- Br/Mo(110) at a coverage of 7.2 atoms/nm², recoil ejection of Br from the surface, 0.84 nm² slab at 0 K, outermost Br launched along the outward normal, 3 bonds to substrate Mo: r²SCAN mean Br-Mo bond length between it and the substrate before the kick 2.72 Å, atoms-in-molecules (AIM) charge on the kicked Br before the impulse -0.49 e, average Bader charge on the bonded Mo neighbours prior to recoil 0.21 e